Calculations on rhombohedral K₂P (R3̄m, rhombohedral) with r2SCAN+rVV10 yield a calculated minimum direct energy gap of 0.55 eV. Calculations on monoclinic CrPaTe₄ (C2/m, monoclinic) with HSE06 yield a calculated minimum direct energy gap of 1.36 eV. With HSE06, we obtain for monoclinic AgZnInSe₃ (Cm, monoclinic) a calculated minimum direct energy gap of 0.95 eV and a calculated band gap in the presence of spin-orbit coupling of 0.95 eV. With HSE06, we obtain for monoclinic Ag₂As₃ (C2/m, monoclinic) a calculated minimum direct energy gap of 1.12 eV and a calculated band gap in the presence of spin-orbit coupling of 0.76 eV.